Simulation summary

r2SCAN shifted to the HSE06 gap run on Bi2 Nb2 O12 Pb1 Sr1 Ti1 (No. 107) finished: refractive index at 589 nm (across c) = 2.49, refractive index at 589 nm (along c) = 2.44
r2SCAN shifted to the HSE06 gap run on O6 W1 Y2 (No. 136) finished: refractive index at 589 nm (across c) = 2.13, refractive index at 589 nm (along c) = 2.19
r2SCAN+U shifted to the HSE06 gap run on B1 Co1 H2 Na1 O9 P2 (No. 14) finished: refractive index at 589 nm (at 31° from c) = 1.58, refractive index at 589 nm (along b) = 1.59, refractive index at 589 nm (at 13° from a) = 1.61
r2SCAN shifted to the HSE06 gap run on LiLa2AgO2S2 (P-4m2) finished: refractive index at 589 nm (across c) = 2.44, refractive index at 589 nm (along c) = 2.39